Calculations on the initial uptake of tricarbonyl(2,3-dimethylbutadiene)ruthenium with no inhibitor on pristine Ru(0001) against hydroxylated m-ZrO2(-111) carrying 4.5 μ-OH per nm² (precursor at 10 Pa) with transition-state theory on r²SCAN+rVV10 (no better than guessing on published processes) (remark: this method missed its lab check on sticking probabilities; first steps on ideal surfaces, not a film's selectivity; the limits are for a further step that takes 1 s or no time; this approach missed its lab check on selectivity; uptake on Ru(0001) may be too high) yield a lower bound on the base-10 logarithm of the uptake rate on Ru(0001) relative to ZrO2 at 150 °C of 7.3, a lower bound on the base-10 logarithm of the uptake rate on Ru(0001) relative to ZrO2 at 250 °C of 7.3, a lower bound on the base-10 logarithm of the uptake rate on Ru(0001) relative to ZrO2 at 350 °C of 7.3, an upper limit of log10(R_Ru(0001)/R_ZrO2) for uptake at 150 °C of 10.9, an upper limit of log10(R_Ru(0001)/R_ZrO2) for uptake at 250 °C of 11.2 and an upper limit of log10(R_Ru(0001)/R_ZrO2) for uptake at 350 °C of 10.3.